Calculated properties

With LDA, we obtain for orthorhombic PbGePBr (Pmn21) (ε_biax = +2% in the (010) plane, all other strains zero) an energy relative to the unstrained cell of 5.933 meV/atom and a mean in-plane stress, positive in tension of 1.882 GPa.